{"formula": "HfSSe", "sg": "Cm", "xc": "GLLB-SC", "hole mass (harmonic mean over directions) [m_e]": 0.346}
{"formula": "Ni2PAs", "sg": "P-6m2", "xc": "DFT-PBEsol", "volume [Å³/atom]": 13.0}
{"formula": "Sn3SSe5", "sg": "Cm", "case": "two-dimensional (2D) nanosheet, 1 layer", "xc": "PBEsol+D3", "remark": "doubtful", "mean electron effective mass [m_e]": 0.32}
{"formula": "PdAg3", "sg": "I4/mmm", "case": "(100) surface plane, 10.3 Å film", "xc": "DFT-PBE", "surface energy [J/m2]": 0.98}
{"formula": "HfZr2N3", "sg": "I4/mmm", "xc": "DFT-PBEsol", "lattice constant a [Å]": 3.206, "lattice constant c [Å]": 13.60, "density [g/cm³]": 9.572, "mean distance to the nearest neighbour [Å]": 2.238, "shortest distance between two atoms [Å]": 2.208}
{"formula": "Cu4SbAs", "sg": "P4mm", "case": "arsenic-site germanium, under +2.25% of biaxial strain in the (001) plane, 1 in 4", "xc": "MACE-MPA-0 (machine-learned potential)", "substitution energy [eV]": 0.06}
{"formula": "MoCo", "sg": "P4/mmm", "case": "(101) surface, 17.0 Å film", "xc": "AM05", "work function [eV]": 4.72}
{"formula": "zinc-blende BP", "sg": "F-43m", "case": "neutral B interstitial, 54-atom cell", "xc": "DFT (LDA)", "remark": "doubtful", "net spin moment of the cell [μB]": 0.258, "largest spin moment on one atom [μB]": 0.011}
{"formula": "InAlN2", "sg": "P3m1", "case": "neutral vacant aluminum site (site 1 of 3), 36-atom cell, from the pure elements", "xc": "PET-OMat-S (machine-learned potential)", "formation energy [eV]": 8.23}
{"formula": "rutile (TiO2)", "case": "oxygen-site nitrogen, 1 in 16", "xc": "DFT-PBEsol", "net spin moment of the cell [μB]": 1}
{"formula": "Sn2S3Te", "sg": "R-3m", "case": "neutral S vacancy, 24-atom cell", "xc": "DFT-PBEsol", "mean outward shift of the defect site's first shell of neighbours [Å]": 0.101, "largest shift of a host atom [Å]": 0.556}
{"formula": "LaIn3", "sg": "Pm-3m", "xc": "DFT-PBEsol", "formation energy [eV/atom]": -0.53, "measured": "formation enthalpy = -209 kJ/mol (AuCu3 type, 298 K, calorimetry)"}